{"compound": "rhombohedral Hf4ScN5", "space_group": "R-3m, rhombohedral", "system": "Sb as a dilute alloying solute", "method": "r2SCAN", "solution enthalpy ΔH_sol of antimony [eV]": 5.24, "solution energy of Sb at the solubility limit [eV]": 5.24, "volume change per Sb solute atom [Å³]": 6.6}